{"compound": "Co2LiScSn2", "space_group": "P-3m1", "method": "r2SCAN meta-GGA", "volume that the moments add [%]": 12.38, "magnetic deformation [%]": 3.33}